{"compound": "cubic Sc2O3", "space_group": "Ia-3", "system": "C on O's site", "method": "r2SCAN", "remark": "the spin is unsure; this charge state isn't settled", "on-site magnetic moment of C in the +3 charge state, integrated over the PAW sphere [Bohr magnetons]": 0.39, "on-site magnetic moment of C in the +2 charge state, integrated over the PAW sphere [Bohr magnetons]": 0.68, "on-site magnetic moment of C in the +1 charge state, integrated over the PAW sphere [Bohr magnetons]": 0.34, "on-site magnetic moment of C in the -1 charge state, integrated over the PAW sphere [Bohr magnetons]": 0.36}
{"compound": "ZnTe", "system": "C at the Zn position", "method": "r2SCAN+rVV10", "remark": "the spin is unsure", "on-site magnetic moment of C in the -2 charge state, integrated over the PAW sphere [Bohr magnetons]": 0.79, "on-site magnetic moment of C in the -3 charge state, integrated over the PAW sphere [Bohr magnetons]": 0.40}